Calculated properties

gas-phase dissociation 4-MeOC6H4NH2⁻ (in loosely held pieces) → C7H7O⁻ (SMILES COc1cc[c]cc1) + NH2, parent molecule: 4-methoxyaniline by ωB97M-V//ωB97X-D3(BJ) (remark: not checked against measurements; the ion is at best metastable) => dissociation energy at 0 K 2.76 eV
amorphous Al2O3 bearing 7.2 fluorine atoms per square nanometer, surface O atom (bonded to 3 Al, and to Ga of the adsorbate; 2.0 Å below the adsorbate-free surface's top heavy atom) beside intact adsorbed GaMe3, adsorbed at a surface density of 0.90 × 10¹⁴ per cm² by r2SCAN ΔSCF on r2SCAN+rVV10 geometries (remark: its lab check passed, but had no case like this; one small patch, and a learned potential made the glass; the surface is metastable, as it has a lower form; at best metastable, as a reacted form is lower; a bond of the surface opens) => core-level O 1s binding energy (from the vacuum level of the adsorbate-free surface, calibrated to one measured line) 538.62 eV, core-level O 1s binding-energy shift (relative to the substrate's own line) 0.90 eV, initial-state part of the O 1s shift (relative to the substrate's own line) 0.98 eV, final-state (screening) part of the O 1s shift (relative to the substrate's own line) -0.08 eV
reaction Rh(CH2CHCH2)(CO)2(g) + 1/2 NH3(g) → Rh(s) + 5/6 CH3CHCH2(g) + 1/2 HCN(g) + 2 CO(g) + 1/2 H2(g) by RPBE//rev-vdW-DF2 (remark: this method missed its lab check, putting depositions too far uphill) => electronic reaction energy 1.85 eV, reaction free energy with each gas at 1 bar (200 °C) 0.07 eV, reaction free energy with each gas at 1 bar (300 °C) -0.25 eV, reaction free energy with each gas at 1 bar (400 °C) -0.57 eV
ferroelectric orthorhombic HfO2, complex of aluminum at the hafnium position and nitrogen at the oxygen position (AlHf–NO), ground-state configuration in each charge state by HSE06 hybrid DFT (remark: not checked against measurements) => transition level above valence band (+1/-1) 2.41 eV, pressure coefficient of the transition level's height above the valence band (+1/-1) -7 meV/GPa, pressure coefficient of the transition level's depth below the conduction band (+1/-1) 16 meV/GPa
α-quartz SiO2, complex of an oxygen vacancy defect and an oxygen vacancy defect (VO–VO), net charge +2 e by r2SCAN meta-GGA (remark: such values missed their lab check; an unsure alignment; the frozen core may make Si's shifts 10 to 20% too large) => initial-state Si 2p binding-energy shift from the perfect crystal (one atom 5.4 Å from the defect's centre) 2.17 eV
aqueous Ge-H bond hydrolysis in GeH(GeH3)2-H (a Ge model cluster), direct mechanism in pure water, no adduct, 2 extra explicit H2O by B3LYP-D4/C-PCM (remark: this method missed its lab check; ωB97M-V's barriers for Ge and SiGe are far above those from measured etch rates) => Gibbs energy rise at 25 °C (between the two points that set ωB97M-V's barrier) 217.0 kJ/mol
wurtzite GaN, (0001) film at +1% biaxial strain, uniform polarization reversal through the layered hexagonal structure by DFT-LDA (remark: the same calculation in r2SCAN+rVV10 missed its lab check; real films switch at far lower fields) => intrinsic coercive field from the path's steepest slope (forward) 43.7 MV/cm, intrinsic coercive field from the path's steepest slope (backward) 43.6 MV/cm
clean TiN(100), reaction [C6H6N]* + MoOCl4 → Cl* + [C6H6N]MoOCl3 at a full inhibitor layer of aniline (bound by aniline → C6H6N* + ½ H2; 4.5 per nm²), 1.78 nm² supercell, gas pressure 10 Pa by transition-state theory on rev-vdW-DF2//r2SCAN+rVV10 (remark: not checked against measurements; an unconfirmed saddle; its electronic state is in doubt; other bonds change too; the adsorbed precursor is ionized, so this holds only at about one per cell; with estimated vibrations) => Arrhenius activation energy of the reaction from the adsorbed state (400 °C) 1.16 eV, log10 of the rate constant of the reaction from the adsorbed state in s⁻¹ (400 °C) 2.2
Langmuir–Hinshelwood step cyclo[CH2CH2CHCHCH2CHCHCH](a) + O(a) → cyclo[CH2CHCHCH2CHCHCHCH](a) + OH(a) over Cu(111) by r2SCAN+rVV10//rev-vdW-DF2 (remark: the same calculation in rev-vdW-DF2 missed its lab check) => activation barrier from the separately adsorbed reactants 0.62 eV
Cu substituting for Si at the Σ7 (321)[-111] symmetric tilt grain boundary in diamond-cubic Si, substituting for Si 0.9 Å from the boundary plane, charge 0, one solute atom per 1.66 nm² by r2SCAN meta-GGA (remark: not checked against measurements) => segregation energy from a substitutional site in bulk Si (negative if bound) -1.02 eV
InGaZnO4 in a low-density amorphous state at 5.24 g/cm³, In atom (neighbours O at 2.10, 2.10, 2.11 and 2.15 Å; H at 1.85 Å; nearest metal Zn at 3.25 Å; 1.85 Å from the defect) at interstitial H (charge -1; as H on metal; nearest metals In at 1.9 Å, In at 2.1 Å, Ga at 3.1 Å, Zn at 3.3 Å and Zn at 3.5 Å) by LAK ΔSCF on r2SCAN geometries (remark: not checked against measurements; a learned potential made the glass; usually not the lowest form at this charge; without the cell's charged background, about 0.2 eV higher per unit of positive charge) => core-level In 3d binding-energy shift (relative to its element's mean in the defect-free film) -0.43 eV
Mo(CO)2 adsorbed on Mo(321) precovered with 10.8 N per nm², 1.11 nm² cell by rev-vdW-DF2 (remark: the surface itself rearranges; the layer rearranges into a higher form than its reference, and a lower one may exist; the layer has a lower arrangement that the search missed; the search may have missed a lower arrangement of the layer) => net Bader charge on the adsorbate 0.24 e, work function change on adsorption 0.23 eV, highest harmonic wavenumber of the adsorbate 1989 cm-1
a-InGaO (In:Ga = 2:1), In atom (bonded to 5 O; 3.95 Å from the defect) at interstitial H (charge -1; as H on metal; nearest metals In at 1.9 Å, In at 2.0 Å, In at 2.4 Å, Ga at 2.7 Å and Ga at 3.2 Å) by r2SCAN meta-GGA (remark: not checked against measurements; a learned potential made the glass; usually not the lowest form at this charge; without the cell's charged background, about 0.2 eV higher per unit of positive charge; with the core hole its sign may differ) => initial-state In 1s binding-energy shift (relative to its element's mean in the defect-free film) 0.38 eV, initial-state In 1s binding-energy shift (relative to the same atom without the defect) -0.06 eV
hydroxylated β-Ga2O3(010), with 5.8 terminal OH and 5.8 bridging OH per nm², reaction O-H* + TiCl4 → O-TiCl3* + HCl (first ligand exchange), 1.37 nm² cell by RPBE//r2SCAN+rVV10 (remark: not checked against measurements) => adsorption energy before reaction (negative if bound) -0.20 eV, reaction energy (from the separated reactants to the separated products, at the best site found) 0.11 eV
cyclo[C(CHCH3)CHCHCHCH]* on Ni/Si-terminated NiSi(111) by rev-vdW-DF2 (remark: this method missed its lab check on binding energies) => harmonic free energy of adsorption at 10 Pa (200 °C) -0.91 eV, harmonic free energy of adsorption at 10 Pa (300 °C) -0.61 eV, harmonic free energy of adsorption at 10 Pa (400 °C) -0.32 eV
stepped (000-1) surface of 4H-SiC (bilayer step height), all other surface sites capped by H, reaction SiH3* + H* → SiH2* + H2(g) (elimination from an adsorbed fragment; the group's H leaves with the other site's H, and its Si atom bonds to that site) at an atom of a step's edge and a top atom bonded to it (Si-SiH3 and C-H), surface supercell of 2.62 nm² by ωB97M-V//r2SCAN+rVV10 (remark: not checked against measurements) => reaction energy (to the separated products) 2.18 eV, reaction energy (to the adsorbed products, before desorption) 2.11 eV, desorption energy of the gaseous product 0.07 eV
Al3Sc in Pm-3m, cubic, diffusion of interstitial sulfur, highest saddle point along the three-dimensional migration path, S adjacent to 3 Al and 2 Sc by r2SCAN meta-GGA (remark: rough, from a coarse k-mesh) => relaxation volume 30.8 Å³
Ba-substituted polar orthorhombic HfO2 with Ba on 3.12% of cation sites and 1.56% of the O sites vacant to compensate it, (001)-oriented film at -2% biaxial strain, single Hf31BaO63 special quasirandom structure by r2SCAN meta-GGA (remark: not checked against measurements) => calculated band gap (counting any defect levels) 4.60 eV
isolated O atom on suspended monolayer h-BN with one N monovacancy, the relaxed defect's two sides differ, and one is called the upper, where it lands from above by RPBE-D3(0) on r2SCAN+rVV10 geometries => net spin moment 1 μB
I substituting for Se in free-standing monolayer 1T-PtSe2 by r2SCAN+rVV10 (remark: a lower bound, as the guest's own compounds aren't counted; not checked against measurements) => formation energy when neutral (Pt-rich, with I from solid I) 0.58 eV, formation energy when neutral (Se-rich, with I from solid I) 1.11 eV
bare Ir(111), C atom (bonded to 3 H and C) of intact adsorbed BuSH, coverage 0.98 per nm² by r2SCAN on r2SCAN+rVV10 geometries => Bader charge of C (ground state) 0.09 e, Bader charge of C (with the core hole, counting its charge) -1.11 e, adsorbate's gain of Bader electrons with the core hole (which overstates the charge transfer) 0.34
decomposition of chemisorbed or physisorbed HfCl3 to surface-bound HfCl2 and Cl on Hf/N-terminated HfN(100) by harmonic transition-state theory on optB88-vdW//rev-vdW-DF2 (remark: the same calculation in rev-vdW-DF2 missed its lab check on barriers; the program warned about an electronic state) => log10 of the forward rate constant in s⁻¹ (200 °C) 9.0, log10 of the forward rate constant in s⁻¹ (300 °C) 9.6, log10 of the forward rate constant in s⁻¹ (400 °C) 10.1, log10 of the backward rate constant in s⁻¹ (300 °C, per site at unit coverages) 7.7
gaseous Fe(triaz)3, triaz: 1,3-diisopropyltriazenido by PBE0-D3(BJ) (remark: a ground state's spin is unsure) => dipole moment 0.20 D, HOMO energy -5.70 eV, calculated HOMO-LUMO gap 4.36 eV, zero-point energy 1621.3 kJ/mol, standard entropy at 298 K 860 J/(mol K), harmonic wavenumber of the strongest infrared band 1425 cm-1
zircon-type HfSiO4, complex of a hafnium vacancy defect and the hydrogen interstitial (Vac(Hf)–H(i)), charge 0, spin 1/2, about C1 symmetry, nucleus: H with 1 O at 0.97 Å, part of the defect, 2.74 Å from the atom with the most spin by PBEsol on HSE06 geometries (remark: this charge is never the stable one) => isotropic ¹H hyperfine coupling a 0.00 MHz, axial ¹H hyperfine coupling b (A∥ = a + 2b) 2.24 MHz, net spin on the atom (in its Voronoi cell) 0.000 electrons